Calculated properties

Compound  Case  Functional  Remark  Lowest Hirshfeld spin population on one methoxo ligand  Highest Hirshfeld spin population on one methoxo ligand
gaseous Zr(NHtBu)(OMe)3⁻  doublet, anion of: (tert-butylamido)trimethoxozirconium  ωB97X-D3(BJ)  the ion is at best metastable  0.03  0.09